Simulation summary

Calculations on YScSe2 (P-3m1) with r2SCAN yield a unit-cell parameter a of 3.877 angstrom and a unit cell dimension c of 6.909 angstrom.